First-principles data

At the PBEsol level, Ag5NO4Se (space group P4/nmm) shows an atomic volume of 14.2 Å3/atom. At the MACE-MPA-0 (machine-learned potential) level, Mg2Pt2ZnIn (space group P-4m2) shows an atomic volume of 20.4 Å3/atom.